Computed values

YSbSe (space group P4/nmm) by r2SCAN+rVV10 → principal EFG component V_zz at Sb -39.10 10²¹ V/m², asymmetry parameter of the electric field gradient at the antimony site 0.00, position of the highest-frequency Sb-121 NQR line 154.0 MHz
CsBiSb (cesium bismuth antimonide) (space group #12) by r2SCAN+rVV10 → principal EFG component V_zz at Sb -47.78 10²¹ V/m², asymmetry parameter of the electric field gradient at the antimony site 0.33, position of the highest-frequency Sb-121 NQR line 184.31 MHz